trigonal calcium iodide (space group P-3m1); r2SCAN-L; unit-cell parameter a 4.493 angstrom; lattice constant c 7.202 angstrom; vs observed: a = 4.489, c = 6.974 Å
beta-brass (CuZn) (space group Pm-3m); rVV10; G (polycrystalline average) 31.5 GPa; polycrystalline elastic modulus E 86.6 GPa; effective isotropic Poisson ratio 0.373; elastic modulus C11 121 GPa; elastic modulus C12 110 GPa; elastic modulus C13 110 GPa; vs observed: shear modulus = 36.9 GPa (298 K, Hill average of single-crystal elastic constants, ultrasonic), Poisson's ratio = 0.356 (298 K, adiabatic, Hill average of single-crystal elastic constants, ultrasonic), C11 = 127.9 GPa (beta-brass, single crystal, 298 K, ultrasonic pulsing), C12 = 109.7 GPa (298 K, adiabatic); CuZn (bcc): Young's modulus = 98.067 GPa (polycrystal)